First-principles data

A Sc dopant on a Cr site (Sc<sub>Cr</sub>) in chromium gallium carbide MAX phase [P6<sub>3</sub>/mmc] (site fraction 1/16) was studied in TM (remark: doubtful: it includes the strain energy of another functional's geometry), where its substitution energy equals -0.4 eV.
An As dopant on a S site (As<sub>S</sub>) (site 6 of 7) in W<sub>2</sub>V<sub>2</sub>S<sub>7</sub>Se [P3m1] (site fraction 1/21) was studied in MACE-MPA-0 (machine-learned potential) (remark: doubtful: it includes the strain energy of another functional's geometry), where its substitution energy equals 1.4 eV.
Within HSE06 hybrid DFT, a Ge dopant on an Al site (Ge<sub>Al</sub>) (11-fold site) in epsilon-Fe<sub>5</sub>Al<sub>8</sub> (site fraction 1/16) (remark: doubtful: it includes the strain energy of another functional's geometry) is found to have a substitution energy of 0.6 eV.
Within r2SCAN+SOC, a Mg dopant on a Ti site (Mg<sub>Ti</sub>) in TiNi<sub>2</sub>Cu [Pmmn] (site fraction 1/8) (remark: doubtful: it includes the strain energy of another functional's geometry) is found to have a substitution energy of 1.4 eV.
Within PET-OMat-S (machine-learned potential), a Mn dopant on a Mg site (Mn<sub>Mg</sub>) in MgSc<sub>3</sub>S [Pm-3m] (site fraction 1/8) is found to have a substitution energy of 1.3 eV.
Within DFT (PBEsol), a Br dopant on a Se site (Br<sub>Se</sub>) (site 2 of 6) in Bi<sub>3</sub>InSe<sub>6</sub> [P2<sub>1</sub>/m] (site fraction 1/24) (remark: doubtful) is found to have a substitution energy of -0.5 eV.
A Te dopant on a Cl site (Te<sub>Cl</sub>) (site 1 of 2) in Zr<sub>6</sub>NiCl<sub>15</sub> [Im-3m] (site fraction 1/30) was studied in r2SCAN meta-GGA, where its substitution energy equals 2.0 eV.
A Ba dopant on a Rb site (Ba<sub>Rb</sub>) in Rb<sub>2</sub>ZrBr<sub>6</sub> [I4/m] (site fraction 1/8) was studied in optB88-vdW (remark: doubtful: it includes the strain energy of another functional's geometry), where its substitution energy equals -0.8 eV.